the reaction Al(N(CH3)2)* → Al* + N(CH3)2* on Mo(321) / r²SCAN+rVV10//rev-vdW-DF2 (remark: the same calculation in rev-vdW-DF2 missed its lab check) / activation energy from the adsorbed reactant 0.63 eV
cyclo[C(C(C)(CH₃))CHCHC(CH₂)CHCH]* → cyclo[C(C(C)(CH₃))CHCHC(CH)CHCH]* + H* on Ru(101̄1) / r²SCAN+rVV10//rev-vdW-DF2 (remark: the same calculation in rev-vdW-DF2 missed its lab check) / activation energy from the adsorbed reactant 0.45 eV
the reaction Sc(acac)3* → Sc(CH3C(O)CHC(CH2)O)(acac)2* + H* on Al/Sc-terminated Al3Sc(111), acac: acetylacetonate / RPBE//rev-vdW-DF2 (remark: the reactant is unbound in this method, so this means little) / activation energy from the adsorbed reactant 1.12 eV
C–O bond cleavage in chemisorbed CO, leaving C and O adatoms on Ir(111) / optB88-vdW//rev-vdW-DF2 (remark: the same calculation in rev-vdW-DF2 missed its lab check) / activation energy from the adsorbed reactant 3.23 eV / transition-state energy relative to the gas-phase reactant 1.10 eV
Rh(acac)(CO)* dissociation on Rh(211) (forming Rh(CO)* + acac*), acac: acetylacetonate / rev-vdW-DF2 (remark: this method missed its lab check) / activation energy from the adsorbed reactant 0.37 eV
*OH → *H + *O on TiSi₂(021) (C49 phase, Si-terminated, a < c < b) / r²SCAN+rVV10//rev-vdW-DF2 (remark: the same calculation in rev-vdW-DF2 missed its lab check) / activation energy from the adsorbed reactant 1.02 eV
the reaction Mo(PF3)2* → Mo(PF3)* + PF3* on Si-terminated hexagonal MoSi2(10-11) / RPBE//rev-vdW-DF2 (remark: only an estimate, as no saddle converged) / activation energy from the adsorbed reactant 1.36 eV